HSE06 gives a N interstitial adjacent to a N interstitial (N_{i}–N_{i}) in monoclinic HfO2 a metastable charge-state transition level (+5/+4) referenced to the VBM of 0.22 eV, a metastable charge-state transition level (+5/+4) under the CBM of 5.47 eV, a metastable charge-state transition level (+4/+3) referenced to the VBM of 1.76 eV, a metastable charge-state transition level (+4/+3) under the CBM of 3.93 eV, a metastable charge-state transition level (+3/+2) referenced to the VBM of 0.28 eV and a metastable charge-state transition level (+3/+2) under the CBM of 5.41 eV.

r2SCAN predicts that cryolite-type AlNa3H6(1 0 -1) (H termination above H, from the bulk band edges) has a conduction band minimum below the vacuum level of 1.48 eV.

r2SCAN gives GdNaO2(1 0 1) (I41/amd, #141) (Na termination above O, from the bulk band edges) an ionization energy of 4.72 eV.

r2SCAN gives a substitutionally disordered alloy of Mn1.25Sc3.75Ge3 (P63/mcm, #193) a mixing enthalpy of 30.8 meV atom⁻¹, an interaction parameter Ω of 0.263 eV per shared site, a net spin magnetic moment per atom of 0.57 Bohr magnetons per atom, a crystal density of 4.94 g/cc and a (V − V_Vegard)/V_Vegard of 3.7 %.